Calculations on V_O near the interface of amorphous HfO2 deposited on monolayer WSe2 (distance to interface 1 = 2.0 Å, in a-HfO2, Hf coordination number 3) with HSE06+D3(BJ) (remark: one site in one model; shallow levels aren't counted; the defect moves or rebonds away from this site; includes a wider rearrangement of the stack; a lower structure may be missing) yield a stable charge across the gap of monolayer WSe2 of 2 e.
With r²SCAN+rVV10, we obtain for the reaction H2O(g) + CH3* → OH* + CH4(g) (exchange with a surface group; the molecule's H atom bonds to the surface group's C atom, and the rest of the molecule stays on the surface) at a surface Ga atom on otherwise H-covered GaN(0001) (H on three top atoms in four, a neighbouring Ga bears H, 1.05 nm² cell) (remark: not checked against measurements) an adsorption energy before reaction (negative if bound) of -1.41 eV, a reaction energy (from the separated reactants to the separated products) of -0.64 eV, a reaction energy (from the separated reactants to the adsorbed products, before desorption) of -1.02 eV and a desorption energy of the gaseous product of 0.38 eV.
With r²SCAN+rVV10, we obtain for an MFM capacitor at V = 0 (film: Pca21 Hf0.5Zr0.5O2 (001), both electrodes: TiN (111) with Ti termination) (8 cation planes thick, ordered alloy, rock-salt TiN strained to fit the film, abrupt single-domain model, polarization counted from cubic fluorite, polarized from bottom to top, with one added H atom between cation planes 4 and 5 from the bottom, one per 79 Å², neutral cell, planes counted from the interface that the polarization points away from) (remark: not checked against measurements; the film became distorted at an interface) a defect-induced band shift relative to the Fermi level in cation plane 1 of -0.04 eV, a defect-induced band shift relative to the Fermi level in cation plane 2 of -0.18 eV, a defect-induced band shift relative to the Fermi level in cation plane 3 of -0.28 eV, a defect-induced band shift relative to the Fermi level in cation plane 4 of -0.38 eV, a defect-induced band shift relative to the Fermi level in cation plane 5 of -0.32 eV and a defect-induced band shift relative to the Fermi level in cation plane 6 of -0.16 eV.
Calculations on the reaction Ir(hfac)(CO)2* → Ir(hfac)(CO)* + CO* on Ir(111) precovered with 7.4 Si per nm² (1.61 nm² cell, hfac: hexafluoroacetylacetonate) with rev-vdW-DF2 (remark: the barrier may be too high, as the path starts above the reactants' lowest state) yield a Ir-C distance in the transition state (breaking bond) of 2.62 Å, a magnitude of the transition state's imaginary frequency (rigid slab) of 152 cm-1, a net Bader charge on the adsorbate in the transition state of -2.62 e and a zero-point correction to the forward barrier of -0.06 eV.
With harmonic transition-state theory on rev-vdW-DF2, we obtain for the reaction Ti(cyclo[CCHCHCHCH])(CH3)2(Cp)* → Ti(CH3)2(Cp)* + cyclo[CCHCHCHCH]* on Si/Ti-terminated C54-TiSi2(131) (axes a < b < c) (remark: this method missed its lab check on barriers; an adsorbate's ring lies on the surface, and has nearly left its metal) a log10 of the forward rate constant in s⁻¹ (200 °C) of 4.1, a log10 of the forward rate constant in s⁻¹ (300 °C) of 5.8 and a log10 of the forward rate constant in s⁻¹ (400 °C) of 7.0.
Calculations on He at an interstitial site (He_i) in TaN in No. 189 (most favorable site, He coordination: 4 Ta + 6 N, reference state: He(g)) with DFT (r2SCAN) (remark: not checked against measurements) yield a solution energy (without zero-point energy) of 4.95 eV and a solution energy (with zero-point energy) of 5.04 eV.
With optB86b-vdW on r²SCAN geometries, we obtain for Fe_i diffusion in Nb4N3 in No. 139 (remark: not checked against measurements) a migration barrier (in all three dimensions) of 3.09 eV and a solution energy at the highest saddle (against bulk Fe) of 5.98 eV.
With r²SCAN+rVV10, we obtain for one Ar atom in GeO2 (amorphous) (at one cell's bottleneck, in a ring of 8 Ge and 8 O atoms, centred 2.09 Å from the nearest atom of the undisturbed glass, closest contact Ar to O 2.60 Å, at the transition state) (remark: a learned potential made the glass) a Bader charge of Ar of 0.00 e, a largest displacement of an atom of the glass of 0.67 Å and a strain energy of the glass of 0.54 eV.
Calculations on a single Ni atom adsorbed on monolayer 1T-ZrS2 with r²SCAN+rVV10 yield a distance to the nearest S atom (at the easiest hop's saddle) of 2.08 Å, a height above the clean surface's outermost atom (at the easiest hop's saddle) of 0.58 Å, a Bader charge (at the easiest hop's saddle) of 0.26 e and a magnitude of its Hirshfeld spin moment (at the easiest hop's saddle) of 0.00 μB.
With transition-state theory on r²SCAN+rVV10, we obtain for the reaction Al-N + NH3 → Al-NH2 + H-N of one molecule with one Al-N bond in Al3O3N (amorphous) (for cleavage of one typical Al–N bond of length 1.91 Å, Al center bound to 1 O and 3 N, departing N bound to 4 Al, angles at N of 87°, 113° and 114° to the bond) (remark: not checked against measurements; a learned potential made the glass; other bonds change too; may be several orders of magnitude too high; the search is unsure in glasses with a metal; includes the molecule's move from another atom, where it may react more easily; the attacked bond doesn't fully break; no tunnelling or back reaction) a log10 of the rate constant in s⁻¹ (once the molecule is beside the bond, 25 °C) of -10.4.
With r²SCAN+rVV10, we obtain for Al_6 cluster on TiN(111) with F at 100% of the next-layer N sites (remark: an idealized termination; this method missed its lab check; reactions weren't searched for, so a lower one may exist) an energy of a form that breaks surface bonds, relative to the lowest intact form of -3.53 eV.
Calculations on an O atom (neighbours Ga at 1.87 Å (which has 3 O), Ga at 1.88 Å (4 O), Zn at 1.90 Å (3 O); 2.89 Å from the defect) at an O vacancy holding one H (charge 0; as H on metal; the missing O was bonded to 2 Ga and 2 Zn; nearest metals Zn at 1.8 Å, Ga at 2.1 Å, Zn at 2.6 Å, Ga at 2.8 Å and Zn at 3.1 Å) in gallium zinc oxide (amorphous, 1 Ga per 1 Zn) with HSE06 on r²SCAN geometries (remark: not checked against measurements; a learned potential made the glass; it may ionize in a larger cell; this form is never the stable one in HSE06) yield an isotropic ¹⁷O hyperfine coupling of -166 MHz, a principal ¹⁷O hyperfine value (smallest in size) of -160 MHz, a principal ¹⁷O hyperfine value (middle in size) of -160 MHz and a principal ¹⁷O hyperfine value (largest in size) of -179 MHz.